Calculated properties

PET-MAD-S 1.6 (machine-learned potential) run on CaGeN2 in I-42d, (110) surface, 5.7 Å film finished: surface energy = 1.41 J m-2